With HISS, we obtain for a near-interface V_Si at SiO$_2$/4H-SiC(1$\bar{1}$00) (d = 0.2 Å into 4H-SiC (interface 2), bonds to 3 C + 1 O) (remark: one site in one model; a metastable level in HSE06; the defect moves or rebonds away from this site; a broken-symmetry spin state; the same calculation in HSE06 missed its lab check) a position of the 0/-1 charge transition level relative to the valence-band maximum of 4H-SiC of 2.09 eV.